First-principles data

crystal; space group; system; functional; remark; net magnetic moment of the simulation cell (spin only) [Bohr magnetons]; max. atomic spin moment m_s [Bohr magnetons]
Rb2PtTe2; No. 12; Li substituting for Pt, site fraction 1/7; DFT (r2SCAN); doubtful; 0.154; 0.075